{"compound": "PdSe2S4Cl2", "space_group": "P-1", "method": "r2SCAN+rVV10", "energy above hull [meV/atom]": 34, "cohesive energy [eV/atom]": 2.99, "density [g/cm³]": 3.54}
{"compound": "Ba4NiZn3", "space_group": "Pmm2", "method": "r2SCAN", "interband ε2 (0.5 eV)": 69, "interband ε2 (0.75 eV)": 42, "interband ε2 (1 eV)": 32, "interband ε2 (1.25 eV)": 20, "interband ε2 (1.5 eV)": 15, "interband ε2 (2 eV)": 11}